Computed values

| formula | symmetry | theory | remark | formation energy [eV per atom] | measured |
|---|---|---|---|---|---|
| KLiPdO₂ | C2/m, No. 12 | DFT-LDA | doubtful: it includes the strain energy of another functional's geometry | -1.28 | - |
| HgPt3Al8 | Pm-3m | HSE | - | -0.76 | - |
| RbKCsTiOF5 | Imm2 | SevenNet-l3i5 (machine-learned potential) | - | -3.01 | - |
| Ti2NbW3N6 | R3 | HSE | doubtful: it includes the strain energy of another functional's geometry | -0.83 | - |
| CuGeSbTe | R3m, No. 160 | r2SCAN+D3(BJ)-ATM | - | -0.02 | - |
| MgScCu₂ | P6₃/mmc, No. 194 | PET-OMat-S (machine-learned potential) | - | -0.20 | - |
| GaAlSb2 | Pmn21 | DFT-LDA | - | -0.16 | - |
| CuInI₄ | I4̄, No. 82 | N12 | doubtful: it relaxed to a cell whose proportions differ from the given one's by over 8% | -0.42 | - |
| Cu₂N₂C₂SO | Pm, No. 6 | rVV10 | - | -0.10 | - |
| Y2LiSb4 | P-4m2 | optPBE-vdW | - | -0.72 | - |
| GaAlB2N4 | R3m | r²SCAN | - | -0.88 | - |
| CsTlO₂ | R3m, No. 160 | SOGGA | - | -0.98 | - |
| RaAuOF | P4/nmm | HSE | - | -1.67 | - |
| ordered In₀.₅Al₀.₂₅Ga₀.₂₅Te₀.₂₅Se₀.₇₅ | Cm, No. 8 | r²SCAN | - | -0.60 | - |
| Ti₃Pt₂PdIn₂Al | Amm2, No. 38 | GGA-PBEsol | - | -0.68 | - |
| Mg₄GeSe₅ | I4/m, No. 87 | r²SCAN | doubtful: the cell's symmetry or starting geometry may have kept it from a lower structure | -1.18 | - |
| titanium(II) sulfide | Cmcm, No. 63 | r²SCAN | - | -1.61 | TiS (P63/mmc): formation enthalpy -1.41 eV/atom (298 K) |
| Ge₄Sn₂S₄TeSe | Cm, No. 8 | GGA-PBEsol | - | -0.29 | - |
| Cr₂AlB | P6₃/mmc, No. 194 | GGA-PBEsol | - | -0.13 | - |
| MgYIr2Ga2 | P-3m1 | r²SCAN | - | -0.73 | - |
| La₂AgSi | Fm3̄m, No. 225 | optB88-vdW | - | -0.47 | - |
| Hf₂ZrS₄Se₂ | P3m1, No. 156 | rVV10 | - | -1.56 | - |
| RbCd₂BO₃Cl₂ | R32, No. 155 | HSE | - | -1.79 | - |
| Ba₂AgP | R3̄m, No. 166 | DFT-LDA | - | -0.59 | - |
| Mo2PtRh | I4/mmm | GGA-PBEsol | - | -0.28 | - |
| Co₂Sn₂Ge | P3̄m1, No. 164 | r²SCAN | - | 0.15 | - |
| AuSnAs | P3m1 | rMS-RPBEl | - | -0.08 | - |
| SnMg₃O₄ | P4̄m2, No. 115 | optB88-vdW | - | -2.41 | - |
| ordered Rb₀.₅K₀.₅CaSb | P4mm, No. 99 | HSE | doubtful: it includes the strain energy of another functional's geometry | -0.90 | - |
| zinc tungstate | I4₁/a, No. 88 | DFT-LDA | doubtful: it includes the strain energy of another functional's geometry | -2.09 | ZnWO4 (monoclinic, P2/c): formation enthalpy -1273.8 kJ/mol (298 K) |
| Ge3SeTe2 | C2/c | GGA-PBEsol | - | -0.12 | - |
| CoAu₅ | Cmmm, No. 65 | SevenNet-l3i5 (machine-learned potential) | not the ground state; doubtful: it relaxed to a cell whose proportions differ from the given one's by over 8% | 0.16 | - |